Computed values

CrRh5 (010) surface [Cmmm], 5.6 Å film
functional: r2SCAN
surface energy: 2.43 J/m2

ordered Ga0.2Al0.8As0.4Sb0.6 (100) surface [I-4m2], 4.2 Å film
functional: LDA
remark: doubtful: it includes the strain energy of another functional's geometry
surface energy: 0.62 J/m2

UPt3 [P63/mmc], (10-10) surface, 9.8 Å film
functional: LDA
surface energy: 2.01 J/m2

Rb4GaI5 [I4], (100) surface, 11.2 Å film
functional: LDA
remark: doubtful: it includes the strain energy of another functional's geometry
surface energy: 0.19 J/m2